a free-standing (001) slab of monoclinic (P21/c) Hf0.5Zr0.5O2 with 6 cation layers (Hf–Zr plane-alternated film, 2×1 periodicity, bare, 1 Ba_Hf and 1 V_O per cell of area 53 Å², dopants in the second cation layer on the lower-vacuum-level side of the undoped film) was studied in r²SCAN+rVV10 (remark: this method missed its lab check), where its segregation energy of Ba from the film's middle, negative if favorable equals -0.941 eV per Ba.